Simulation summary

[r²SCAN] O vacancy with added 2 H near the interface of amorphous Al2O3 on ZnO(11-20), 0.5 angstroms inside the Al2O3 (amorphous) from interface 1 (remark: one site in one model; one charge is only metastable; the glass itself may hold the carrier; the passivant doesn't stay bonded at the defect; the same calculation in HSE06 missed its lab check): trap energy ET − EV for the +4/+2 transition, with respect to the ZnO valence band = 0.11 eV